DFT results

formula, space group, system, method, remark, CBM effective mass [m_0]
K2Ba2BiSb, P-4m2, 1/1 superlattice, DFT (PBEsol), -, 0.21
CaAl2TiO6, R3, -, DFT (PBEsol), doubtful, 3.13
GaAl4PN4, P1, -, LMBJ, -, 0.42
ordered CdBeS1.5Se0.5, Pmm2, -, mBJ, -, 0.29
Zn6S2Te3Se, Cm, -, EV93, -, 0.19
CaGeCl4, C2/m, -, rVV10, -, 0.68
Sc2YAlN4, P4mm, -, HLE17, -, 0.33
ordered Zn0.5Hg0.5PbS2, P-42m, -, PBEsol+U, -, 0.30
In2Ga5P4As3, Cm, -, HSE06 hybrid DFT, -, 0.08
Sc2O2Se, P-3m1, -, PBEsol+SOC, -, 0.74
CsKRb2Te2, P-3m1, -, WC, -, 0.23
BaTa2S6, P-31m, -, HSE12s, -, 0.85
CsNa2Sb, Fm-3m, -, SOGGA, -, 0.26
B5N2P2As, Cm, -, HSE06 hybrid DFT, -, 0.33
LaHS2, P21/m, -, DFT (PBEsol), -, 1.58
Pb3S2Se, C2/c, -, HISS+SOC, doubtful, 0.08
Sr3PbSe4, P4/mmm, -, r2SCAN meta-GGA, -, 0.20
CsMgZnBO3Br2, R3, -, DFT (PBEsol), -, 0.44
ordered Cs0.5Na0.5MgP, P4mm, -, r2SCAN meta-GGA, -, 0.24
Li2ZnScInSe4S, Cm, -, r2SCAN meta-GGA, -, 0.45
B3N2P, Imm2, -, SCAN+rVV10, -, 0.33
Li3TaSSe3, R3m, -, r2SCAN meta-GGA, doubtful, 1.71
SrCa2Cd3Se6, C2, -, MS-B86bl, -, 0.17
ordered Sr0.5Ca0.5ZrO3, Imm2, -, r2SCAN meta-GGA, -, 0.74